Simulation summary

Formula & Space group & System & Functional & Remark & m$_e$* [m₀] \\
\hline
rhombohedral InLuC3N6 & R3c, no. 161 & - & HSE06 & - & 0.81 \\
monoclinic ordered Sc$_{0.25}$In$_{0.25}$Al$_{0.5}$N & P2/m, #10 & - & PBEsol & doubtful & 0.54 \\
Li2O & Fm-3m & +3% uniaxial strain along [111] & LDA & - & 0.50 \\
BaAgAuS2 & Cmme & - & PBEsol & doubtful & 0.39 \\
orthorhombic Ca$_2$CdTe$_2$S & Immm, #71 & - & BEEF-vdW & - & 0.65 \\
monoclinic ScSbO$_3$ & C2/m, #12 & - & r2SCAN & - & 0.95 \\
monoclinic BaSrZnB$_2$O$_6$ & Cm, #8 & - & vdW-DF-C09 & - & 0.48 \\
tetragonal yttrium tantalate & I$\bar{4}$m2, #119 & - & PBEsol & doubtful & 0.48 \\
rhombohedral ScAuO$_2$ & R$\bar{3}$m, #166 & - & PBEsol & - & 0.35 \\
tetragonal LiSr$_2$AuO$_4$ & P4/mmm, #123 & - & r2SCAN+D4 & - & 1.02 \\
orthorhombic ordered Cd$_{0.75}$Zn$_{0.25}$S$_{0.25}$Te$_{0.75}$ & Amm2, #38 & - & HISS & - & 0.15 \\
CsHI2 & I4/mcm & - & sX-LDA & - & 0.64 \\
monoclinic InSiTe$_3$ & C2/m, #12 & - & LDA & doubtful & 0.46 \\
tetragonal Cs$_2$AsCl$_5$ & I4mm, #107 & - & PBEsol & - & 1.59 \\
rhombohedral In$_5$Al$_2$P$_4$As$_3$ & R3m, #160 & - & PBEsol & - & 0.05 \\
Sn4SSe7 & P3m1 & - & r2SCAN & - & 0.35 \\